Sn5O6 (space group #14), F(O) (site 2 of 3), 1 of 24 replaced by r2SCAN → computed widest band gap in the vicinity of the Fermi level 0.914 eV, computed electronic gap between occupied and empty levels 0.135 eV